| formula | space group | system | method | surface energy [J/m²] |
|---|---|---|---|---|
| KLa2Te3 | Immm, orthorhombic | (011) facet | r²SCAN+rVV10 | 0.54 |